Computed values

zinc and germanium co-doped AlN, rocksalt phase, at 25% and 25% of the cation sites, respectively (σ = 0, single SQS configuration, Al24Zn12Ge12N48) was studied in HSE06 on r²SCAN+rVV10 geometries (remark: not checked against measurements), where its highest occupied level relative to that of the wurtzite phase, aligned at the anions equals -0.35 eV and its CBO with respect to the wurtzite phase (anion-aligned, positive if higher than in wurtzite) equals -0.35 eV.
gaseous CoOCl2 was studied in r²SCAN-D4//ωB97X-D3(BJ), where its energy of the sextet relative to the quartet equals 51.9 kJ/mol.